DFT results

HSE06 multiphonon capture (equal parabolas, linear coupling) plus radiative capture predicts that the Na–S complex in Al₃₂In₄N₃₆ has a log₁₀ of the hole capture rate constant of -9.58 cm³/s.
HSE06 multiphonon capture (equal parabolas, linear coupling) plus radiative capture gives Ca in Ga31In5N36 a log₁₀ of the hole capture rate constant of -5.27 cm³/s.
HSE06 multiphonon capture (equal parabolas, linear coupling) plus radiative capture gives P in Al4Ga32N36 a log₁₀ of the hole capture rate constant of -5.65 cm³/s.
HSE06 multiphonon capture (equal parabolas, linear coupling) plus radiative capture predicts that C–Si in Al12Ga24N36 has a log₁₀ of the hole capture rate constant of -6.31 cm³/s.
HSE06 multiphonon capture (equal parabolas, linear coupling) plus radiative capture gives the Sr–O complex in Al₄Ga₃₂N₃₆ a log₁₀ of the hole capture rate constant of -6.61 cm³/s.